Calculated properties

* orthorhombic PbW5 in No. 65: r2SCAN meta-GGA volume 16.9 Å^3/atom
* orthorhombic As3GaIn3Sb in No. 25, on the lattice of In3GaP3Sb: mTASK calculated Eg (direct) 0.609 eV